DFT results

| Crystal | Space group | experiment | Functional | Remark | Bulk modulus K [GPa] |
|---|---|---|---|---|---|
| InMgSc2 | Fm-3m | - | DFT-PBEsol | - | 66 |
| In6TeS5 | Cm | - | rVV10 | - | 27 |
| AlCoSi | P2_1/m | - | DFT-PBEsol | - | 153 |
| HfN6Y4Zr | C2/m | - | DFT-PBEsol | - | 204 |
| AlAsO4 | Cmcm | AlAsO4 (trigonal, P3121): bulk modulus 36 GPa | DFT-PBEsol | - | 110 |
| Al2CaSe4 | I-4 | - | SOGGA | doubtful: it relaxed to a cell whose proportions differ from the given one's by over 8% | 31 |
| AsAuBaSr | F-43m | - | DFT-HSE06 | - | 40 |
| F4HLi5 | R-3m | - | DFT-PBEsol | - | 63 |
| Mg4OTe3 | P-43m | - | DFT-HSE06 | - | 49 |
| Na3BaCa2P2Sb | Amm2 | - | MACE-MPA-0 (machine-learned potential) | - | 39 |
| Ga5RuSc | P4/mmm | - | DFT-PBEsol | - | 105 |
| antiperovskite CInSc3 | - | - | DFT-PBEsol | - | 106 |
| La3As2Te | Immm | - | DFT-PBEsol | - | 68 |
| Ir3Pt3V2 | P-6m2 | - | DFT-PBEsol | - | 318 |
| BHf3Ni2Rh3 | P-62m | - | DFT-PBEsol | - | 218 |
| S5Sn4Te | Cm | - | rVV10 | - | 38 |
| InGaAlBSb4 | P222 | - | PET-MAD-S 1.6 (machine-learned potential) | - | 57 |
| Mg2Hg4Se5S | Cm | - | PET-OMAD-S (machine-learned potential) | - | 50 |
| CoIn2SnBi | P3m1 | - | DFT-PBEsol | - | 58 |
| CoGaSn | F-43m | - | DFT-PBEsol | - | 121 |
| AlGa3N3P | Cm | - | PET-MAD-S 1.6 (machine-learned potential) | - | 152 |
| AgBa2P | R3m | - | DFT-PBEsol | - | 24 |
| Ba2Mg2OSb2 | P6_3/mmc | - | DFT-PBEsol | - | 44 |
| BaCCsFO3 | P-6m2 | - | SevenNet-l3i5 (machine-learned potential) | - | 35 |